Computed values

Q: What does PBEsol give for a (110)-oriented film of MgPdAuZn (about 13 Å thick, with Ag for the outermost Au)?
A: The work function is 4.34 eV.

Q: What does r²SCAN+rVV10 give for Al3PAs2 in #5?
A: The hole mass (harmonic mean over directions) is 0.298 m_e.

Q: What does r²SCAN+D3(BJ) give for Hf2TiSnS8 in #10?
A: The lattice constant a is 8.477 Å, the lattice constant b is 3.579 Å, the lattice constant c is 8.620 Å, the density is 4.962 g/cm³, the mean distance to the nearest neighbour is 2.486 Å and the β of the conventional cell is 93.42 °.

Q: What does HSE12s give for a (100) slab of MgSnFeF6 in #5 (10.5 Å film)?
A: The largest spin moment on one atom is 3.597 μB.

Task: estimate the HSE06 result for the (100) surface of LaRhNP in P4/nmm (5.8 Å film) (remark: doubtful).
Answer: work function 2.94 eV

Task: estimate the r²SCAN+rVV10 result for a two-dimensional (2D) nanosheet of CrMn3Te8 in #166 (1 layer).
Answer: magnetic moment 0.97 μB per atom

Task: estimate the PBEsol result for the neutral V_Au defect in Cs3Au2I in #123 (24-atom cell) (remark: doubtful).
Answer: net spin moment of the cell 0.482 μB and largest spin moment on one atom 0.005 μB

Q: What does PBEsol give for a (110) slab of La3AuGa2 in #123 (10.6 Å film)?
A: The density of states within about 0.2 eV of the Fermi level is 0.994 states/eV per atom.

Q: What does MGGAC give for a (110)-oriented film of MgTi2Mo (about 9 Å thick (on the ordered crystal's own axes), with Cd for the outermost Mg)?
A: The density of states within about 0.2 eV of the Fermi level is 1.118 states/eV per atom.

Q: What does HSE06 give for Fe3PdPtNi2 in P-1 (remark: doubtful: it includes the strain energy of another functional's geometry)?
A: The formation energy is -0.23 eV per atom.

Q: What does r2SCAN give for the Pt_Ir defect (next to 6 Gd and 3 In) in GdIrIn in #157 (1 in 9)?
A: The density of states within about 0.4 eV of the Fermi level is 0.626 states/eV per atom, the spin polarisation near the Fermi level is 8.52 %, the net spin moment of the cell is 65.09 μB and the largest spin moment on one atom is 7.135 μB.

Task: estimate the MACE-MPA-0 (machine-learned potential) result for NbFe3Ga2 in #164.
Answer: volume 13.1 Å³ per atom